Simulation summary

According to PBE, Li4CoO4 (#63) has a net spin moment of 0.00 μB per atom.